Calculated properties

rhombohedral GaLuO3 [R3m, #160], fixed GaInO3 cell
functional: r2SCAN
⟨dNN⟩: 2.041 Å
mean Lu-site bond distance (CN = 4): 2.019 Å